Simulation summary

amorphous In-Zn-O with In:Zn = 2:1, In atom (bonded to 6 O; 2.94 Å from the defect) at two interstitial H from a split H2 (charge 0; as one H on metal and a hydroxyl; the metals nearest to either H are Zn at 1.7 Å, In at 2.1 Å, In at 2.6 Å, In at 2.8 Å and In at 2.9 Å) | LAK on r2SCAN geometries (remark: such values missed their lab check, which had only other elements; a learned potential made the glass) | ¹¹⁵In C_Q: -315 MHz
amorphous In-Zn-O with In:Zn = 1:5, In atom (bonded to 6 O at 2.08 to 2.52 Å), defect-free, melt-quenched sample 5 | DFT (r2SCAN) (remark: such values missed their lab check, which had only other elements; a learned potential made the glass) | ¹¹⁵In C_Q: -184 MHz | quadrupole asymmetry parameter η: 0.38
amorphous In-Ga-Zn oxide (In:Ga:Zn = 2:1:3), In atom (bonded to 5 O; 3.50 Å from the defect) at interstitial H (charge -1; as H on metal; nearest metals In at 1.8 Å, Zn at 2.4 Å, Zn at 2.5 Å, In at 2.8 Å and Zn at 3.0 Å) | HSE06 on r2SCAN geometries (remark: such values missed their lab check, which had only other elements; a learned potential made the glass; usually not the lowest form at this charge) | ¹¹⁵In C_Q: -163 MHz
amorphous In-Zn-O with In:Zn = 5:1, In atom (bonded to 5 O; to 6 O without the defect; 2.07 Å from the defect) at an O vacancy (charge 0; the missing O was bonded to 3 In; nearest metals In at 1.7 Å, In at 1.8 Å, In at 2.1 Å, In at 3.5 Å and In at 3.8 Å) | DFT (r2SCAN) (remark: such values missed their lab check, which had only other elements; a learned potential made the glass; it may ionize in a larger cell) | ¹¹⁵In C_Q: 204 MHz | quadrupole asymmetry parameter η: 0.49
amorphous indium gallium zinc oxide with an atomic ratio of In:Ga:Zn = 3:2:1, In atom (bonded to 6 O at 2.09 to 2.56 Å), defect-free, melt-quenched sample 5 | HSE06 on r2SCAN geometries (remark: such values missed their lab check, which had only other elements; a learned potential made the glass) | ¹¹⁵In C_Q: -223 MHz
amorphous In-Ga-O with In:Ga = 1:1, In atom (bonded to 5 O; 2.13 Å from the defect) at an O vacancy (charge +2; the missing O was bonded to 2 In and 1 Ga; nearest metals In at 2.1 Å, In at 2.7 Å, Ga at 3.0 Å, Ga at 3.0 Å and Ga at 3.2 Å) | LAK on r2SCAN geometries (remark: such values missed their lab check, which had only other elements; a learned potential made the glass; includes a lasting rearrangement of the glass) | ¹¹⁵In C_Q: 319 MHz
amorphous indium gallium zinc oxide with an atomic ratio of In:Ga:Zn = 3:1:2, In atom (bonded to 5 O; to 6 O without the defect; 2.56 Å from the defect) at an O vacancy (charge +2; the missing O was bonded to 2 In and 1 Zn; nearest metals Zn at 2.2 Å, In at 2.6 Å, In at 2.6 Å, Zn at 2.9 Å and In at 3.1 Å) | DFT (r2SCAN) (remark: such values missed their lab check, which had only other elements; a learned potential made the glass) | ¹¹⁵In C_Q: -244 MHz | quadrupole asymmetry parameter η: 0.76
amorphous indium gallium zinc oxide with an atomic ratio of In:Ga:Zn = 2:3:1, In atom (bonded to 4 O; to 5 O without the defect; 2.19 Å from the defect) at an O vacancy (charge 0; the missing O was bonded to 2 In and 2 Ga; nearest metals Ga at 1.6 Å, In at 2.0 Å, In at 2.2 Å, Ga at 2.2 Å and Zn at 3.5 Å) | HSE06 on r2SCAN geometries (remark: such values missed their lab check, which had only other elements; a learned potential made the glass) | ¹¹⁵In C_Q: 334 MHz
amorphous In2O3, In atom (bonded to 5 O at 2.10 to 2.20 Å), defect-free, quenched sample 6 | DFT (r2SCAN) (remark: such values missed their lab check, which had only other elements; a learned potential made the glass) | ¹¹⁵In C_Q: -177 MHz | quadrupole asymmetry parameter η: 0.81
amorphous In-Ga-O with In:Ga = 3:1, In atom (bonded to 5 O; 2.76 Å from the defect) at interstitial H (charge -1; as H on metal; nearest metals In at 1.8 Å, In at 2.1 Å, In at 2.8 Å, In at 2.9 Å and In at 3.5 Å) | HSE06 on r2SCAN geometries (remark: such values missed their lab check, which had only other elements; a learned potential made the glass; usually not the lowest form at this charge) | ¹¹⁵In C_Q: -229 MHz
amorphous In-Ga-O with In:Ga = 2:1, In atom (bonded to 5 O; 2.76 Å from the defect) at interstitial H (charge -1; as a hydroxyl; nearest metals In at 2.8 Å, In at 2.8 Å, In at 3.0 Å, In at 3.0 Å and In at 3.2 Å) | LAK on r2SCAN geometries (remark: such values missed their lab check, which had only other elements; a learned potential made the glass; metals trap two of the electrons, and in HSE06 such forms are almost never as stable as charge +1; includes a lasting rearrangement of the glass) | ¹¹⁵In C_Q: -214 MHz
amorphous indium gallium zinc oxide with an atomic ratio of In:Ga:Zn = 4:1:1, In atom (bonded to 5 O; 2.64 Å from the defect) at an O vacancy (charge +2; the missing O was bonded to 2 In and 1 Zn; nearest metals In at 2.3 Å, Zn at 2.4 Å, In at 2.6 Å, Zn at 2.9 Å and In at 3.1 Å) | HSE06 on r2SCAN geometries (remark: such values missed their lab check, which had only other elements; a learned potential made the glass) | ¹¹⁵In C_Q: -310 MHz
amorphous In-Ga-O with In:Ga = 1:2, In atom (bonded to 5 O and 1 H; to 7 O without the defect; 2.25 Å from the defect) at interstitial H (charge -1; as H on metal; nearest metals In at 1.7 Å, In at 2.3 Å, Ga at 3.0 Å, In at 3.1 Å and Ga at 3.1 Å) | DFT (r2SCAN) (remark: such values missed their lab check, which had only other elements; a learned potential made the glass; usually not the lowest form at this charge) | ¹¹⁵In C_Q: -255 MHz | quadrupole asymmetry parameter η: 0.54
amorphous In-Zn oxide (In:Zn = 1:1), In atom (bonded to 6 O; 3.09 Å from the defect) at interstitial H (charge +1; as a hydroxyl; nearest metals In at 2.6 Å, In at 2.7 Å, In at 2.7 Å, In at 2.8 Å and In at 2.9 Å) | DFT (r2SCAN) (remark: such values missed their lab check, which had only other elements; a learned potential made the glass) | ¹¹⁵In C_Q: 150 MHz | quadrupole asymmetry parameter η: 0.38
amorphous In-Zn-O with In:Zn = 1:3, In atom (bonded to 5 O; to 6 O without the defect; 2.57 Å from the defect) at an O vacancy (charge 0; the missing O was bonded to 1 In and 3 Zn; nearest metals Zn at 1.6 Å, Zn at 1.8 Å, Zn at 1.8 Å, In at 2.6 Å and Zn at 3.1 Å) | LAK on r2SCAN geometries (remark: such values missed their lab check, which had only other elements; a learned potential made the glass) | ¹¹⁵In C_Q: 148 MHz
amorphous indium gallium zinc oxide with an atomic ratio of In:Ga:Zn = 1:4:1, In atom (bonded to 6 O at 2.04 to 2.35 Å), defect-free, melt-quenched sample 6 | HSE06 on r2SCAN geometries (remark: such values missed their lab check, which had only other elements; a learned potential made the glass; the sign means little, as η is near 1) | ¹¹⁵In C_Q: -175 MHz
amorphous In-Zn oxide (In:Zn = 1:2), In atom (bonded to 5 O; to 4 O without the defect; 3.22 Å from the defect) at an O vacancy (charge +2; the missing O was bonded to 1 In and 3 Zn; nearest metals Zn at 1.6 Å, Zn at 2.2 Å, Zn at 2.2 Å, In at 3.2 Å and In at 3.3 Å) | HSE06 on r2SCAN geometries (remark: such values missed their lab check, which had only other elements; a learned potential made the glass; includes a lasting rearrangement of the glass) | ¹¹⁵In C_Q: 199 MHz
amorphous indium gallium zinc oxide with an atomic ratio of In:Ga:Zn = 2:1:1, In atom (bonded to 6 O; 3.97 Å from the defect) at an O vacancy holding one H (charge +1; as H on metal; the missing O was bonded to 1 In, 2 Ga and 1 Zn; nearest metals Ga at 1.8 Å, Zn at 1.8 Å, In at 2.2 Å, Ga at 2.9 Å and In at 3.7 Å) | HSE06 on r2SCAN geometries (remark: such values missed their lab check, which had only other elements; a learned potential made the glass) | ¹¹⁵In C_Q: 144 MHz
amorphous In-Ga-Zn oxide (In:Ga:Zn = 1:1:4), In atom (bonded to 5 O at 2.05 to 2.26 Å), defect-free, quenched sample 5 | DFT (r2SCAN) (remark: such values missed their lab check, which had only other elements; a learned potential made the glass; the sign means little, as η is near 1) | ¹¹⁵In C_Q: -138 MHz | quadrupole asymmetry parameter η: 0.94
amorphous indium gallium zinc oxide with an atomic ratio of In:Ga:Zn = 1:2:1, In atom (bonded to 6 O at 2.08 to 2.49 Å), defect-free, melt-quenched sample 7 | DFT (r2SCAN) (remark: such values missed their lab check, which had only other elements; a learned potential made the glass; the sign means little, as η is near 1) | ¹¹⁵In C_Q: 311 MHz | quadrupole asymmetry parameter η: 0.91
amorphous indium gallium zinc oxide with an atomic ratio of In:Ga:Zn = 2:1:2, In atom (bonded to 6 O; 2.65 Å from the defect) at interstitial H (charge -1; as a hydroxyl; nearest metals In at 2.6 Å, Zn at 2.6 Å, Zn at 2.6 Å, In at 2.7 Å and In at 2.8 Å) | DFT (r2SCAN) (remark: such values missed their lab check, which had only other elements; a learned potential made the glass; it may ionize in a larger cell; metals trap two of the electrons, and in HSE06 such forms are almost never as stable as charge +1) | ¹¹⁵In C_Q: 232 MHz | quadrupole asymmetry parameter η: 0.34
amorphous indium gallium zinc oxide with an atomic ratio of In:Ga:Zn = 5:1:3, In atom (bonded to 6 O; 2.71 Å from the defect) at interstitial H (charge +1; as a hydroxyl; nearest metals Zn at 2.6 Å, In at 2.6 Å, In at 2.7 Å, In at 2.7 Å and In at 2.8 Å) | HSE06 on r2SCAN geometries (remark: such values missed their lab check, which had only other elements; a learned potential made the glass) | ¹¹⁵In C_Q: -126 MHz
amorphous indium gallium zinc oxide with an atomic ratio of In:Ga:Zn = 1:3:6, In atom (bonded to 5 O; 3.18 Å from the defect) at interstitial H (charge -1; as a hydroxyl; nearest metals Zn at 2.5 Å, Zn at 2.6 Å, In at 2.7 Å, In at 2.8 Å and In at 3.1 Å) | LAK on r2SCAN geometries (remark: such values missed their lab check, which had only other elements; a learned potential made the glass; metals trap two of the electrons, and in HSE06 such forms are almost never as stable as charge +1) | ¹¹⁵In C_Q: 173 MHz
a-InGaZnO4 model prepared by cooling at 3 K/ps, In atom (neighbours O at 2.01, 2.02, 2.12, 2.33 and 2.43 Å; nearest metal In at 3.14 Å; 3.89 Å from the defect) at interstitial H (charge +1; as a hydroxyl; nearest metals Ga at 2.3 Å, Ga at 2.6 Å, In at 2.8 Å, Zn at 2.9 Å and In at 3.0 Å) | HSE06 on r2SCAN geometries (remark: such values missed their lab check, which had only other elements; a learned potential made the glass; includes a lasting rearrangement of the glass; the sign means little, as η is near 1) | ¹¹⁵In C_Q: -327 MHz | quadrupole asymmetry parameter η: 0.96